Within r²SCAN, intermetallic ScAgZnAl [F-43m] is found to have a density of states within about 0.2 eV of the Fermi level of 0.285 states/eV per atom, a mean Fermi velocity of 8.417 10⁵ m/s, a shear modulus (Hill average) of 38.44 GPa, a Young's modulus (Hill average) of 102.2 GPa, an elastic constant C11 of 124.7 GPa and an elastic constant C12 of 86.80 GPa.
Ga2Al2NSb3 [P3m1] was studied in r²SCAN+rVV10, where its density of states within about 0.2 eV of the Fermi level equals 0.099 states/eV per atom.